Calculations on trigonal Al3Te2S (space group P-3m1, #164) with LAK (remark: doubtful) yield a density of states N(E) averaged over approximately EF ± 0.2 eV of 0.438 states/eV per atom.
With PBEsol, we obtain for TaAgCo2 (space group P4/mmm) (on the lattice of TaRuCo2) a mean nearest-neighbour (NN) spacing of 2.603 Å and a ⟨d⟩ from the Ag site to its 12 NNs of 2.607 Å.
With SCAN, we obtain for orthorhombic Li2ZnSnS4 (space group Pmn2_1, #31) (remark: doubtful: it includes the strain energy of another functional's geometry) an energy relative to the I-4 phase of 5.31 meV/atom.
Calculations on rhombohedral PbBi6Te10 (space group R-3m, #166) with WC (remark: doubtful: it includes the strain energy of another functional's geometry) yield a ΔHf of -0.24 eV/atom. When it is measured, the formation enthalpy is -333 kJ/mol (298 K).
Calculations on monoclinic W2F5 (space group C2/c, #15) with PBEsol yield a density of states N(E) averaged over approximately EF ± 0.4 eV of 0.661 states/eV per atom.
Calculations on Zr3Co8Al (space group R3m) with PBE yield a density of states N(E) averaged over approximately EF ± 0.4 eV of 1.285 states/eV per atom, a spin polarization near the Fermi level of -34.82 % and a largest atomic spin magnetic moment of 0.867 Bohr magnetons.
Calculations on tetragonal SrPd2Ge2 (space group I4/mmm, #139) with rSCAN yield a density of states N(E) averaged over approximately EF ± 0.2 eV of 0.526 states/eV per atom.
With rev-vdW-DF2, we obtain for orthorhombic Sn8S7Se (space group Fmm2, #42) (same cell size and shape as Pb8S7Se) a theoretical energy band gap of 0.79 eV.
Calculations on orthorhombic GaB3N2P2 (space group Amm2, #38) (under 1.5 GPa) with PBEsol yield a mean atomic volume of 10.2 Å³/atom.
With MACE-MPA-0 (machine-learned potential), we obtain for orthorhombic Ta2IrCo5 (space group Amm2, #38) (biaxially strained by -3.6% in the (010) plane) a strain energy Es of 40.19 meV/atom and a mean in-plane stress (negative in compression) of -13.36 GPa.
Calculations on MgCdZn2O4 (space group Pm) (+1.5% shear strain between [100] and [010]) with WC yield a mh* (harmonic average over directions) of 0.530 m_0, a strain energy Es of 0.271 meV/atom and a shear stress component of 0.459 GPa.
With WC, we obtain for ZrW2MoN4 (space group P3m1) a density of states N(E) averaged over approximately EF ± 0.2 eV of 0.371 states/eV per atom.
Calculations on Ti (space group Fm-3m) with RPBE yield a density of states N(E) averaged over approximately EF ± 0.2 eV of 1.629 states/eV per atom and a Fermi velocity averaged over the Fermi surface of 3.551 10⁵ m/s.
With PBEsol, we obtain for orthorhombic TiPtSi4 (space group Amm2, #38) a density of states N(E) averaged over approximately EF ± 0.2 eV of 0.513 states/eV per atom.
Calculations on Sn4S7Se (space group R3m) (+1.2% biaxial strain in the (0001) plane) with PBEsol yield a lattice strain Δd/d0 of the (0001) planes of -0.526 %.
With PBE, we obtain for hexagonal CaMg4Zr (space group P-6m2, #187) a density of 2.534 g/cm³, a mean nearest-neighbour (NN) spacing of 3.020 Å, a lattice parameter along the a axis of 6.023 Å, a lattice parameter c of 9.534 Å and a ⟨d⟩ from the Zr site to its 16 NNs of 3.513 Å.
Calculations on tetragonal platinum dialuminide (space group I4/mmm, #139) (biaxially strained by -1% in the (001) plane) with PW91 (remark: without LO-TO splitting) yield a highest optical phonon frequency at Γ of 426 cm^-1.
Calculations on monoclinic TiTa2NbC4 (space group P2/m, #10) (uniaxial strain ε = +1.6% along [010]) with PBE yield a density of states N(E) averaged over approximately EF ± 0.2 eV of 0.334 states/eV per atom, a strain energy Es of 4.377 meV/atom and a uniaxial stress σ (positive in tension) of 7.742 GPa.
With GFN1-xTB (tight binding), we obtain for trigonal Si2CGe (space group P3m1, #156) (biaxially strained by -1.5% in the (0001) plane) a density of states N(E) averaged over approximately EF ± 0.4 eV of 0.108 states/eV per atom, a strain energy Es of 5.442 meV/atom and a mean in-plane stress (negative in compression) of -3.337 GPa.
With PBE, we obtain for In4GaAlP6 (space group Pm) (+1.5% uniaxial strain along [100]) a distance from P to its farthest first-shell neighbor of 2.604 Å and an average lateral strain of -0.378 %.
Calculations on HfOS (space group P213) with HSE06@PBE yield a theoretical minimum direct energy gap of 4.872 eV.
Calculations on SnGeSTe (space group R3m) (-2.4% biaxial strain in the (0001) plane) with rev-vdW-DF2 yield a mean atomic volume of 27.0 Å³/atom.
With PBE, we obtain for tetragonal AuGaTe2 (space group P4/mmm, #123) (P4/mmm ordering, 50% unlike pairs) a density of 8.692 g/cm³, a mean nearest-neighbour (NN) spacing of 2.911 Å, a lattice parameter along the a axis of 5.844 Å and a lattice parameter c of 11.68 Å.
With GW (G0W0 from PBE), we obtain for tetragonal zirconium(IV) oxide a theoretical energy band gap of 5.54 eV. Experiment gives ZrO2 (P42/nmc) a band gap of 5.8 eV (tetragonal).
With PBE, we obtain for AgCuAl2S4 (space group I-4) a theoretical minimum direct energy gap of 1.594 eV.
With GFN1-xTB (tight binding), we obtain for tetragonal SnGeC14 (space group P-4m2, #115) (biaxially strained by +0.5% in the (001) plane) a mean atomic volume of 7.4 Å³/atom.
With PBEsol, we obtain for tetragonal HfTiN2 (space group P4/nmm, #129) (remark: doubtful: it includes the strain energy of another functional's geometry) a ΔHf of -1.92 eV/atom.
Calculations on orthorhombic Pt5PdGe2Si (space group Amm2, #38) (under 9 GPa) with r²SCAN yield a mean atomic volume of 14.5 Å³/atom.
With PBE0, we obtain for tetragonal CdSc2S4 (space group I-4, #82) a theoretical energy band gap of 4.17 eV. In the lab, CdSc2S4 (spinel, Fd-3m) shows an optical gap of 2.3 eV (optical absorption).
Calculations on a sheet of MoS2 (+3.6% biaxial strain in its plane) with non-SCC DFTB+LJ (tight binding) (remark: without LO-TO splitting) yield a highest optical phonon frequency at Γ of 691 cm^-1.
Calculations on orthorhombic EuNi3Al6 (space group Pmmn, #59) with PBE+U yield a mean atomic volume of 16.1 Å³/atom.
Calculations on monoclinic W2Mo2Se7Te (space group Pm, #6) (+2% (001) biaxial strain, out-of-plane dimension fixed) with PBE0@PBE yield a theoretical energy band gap of 1.79 eV.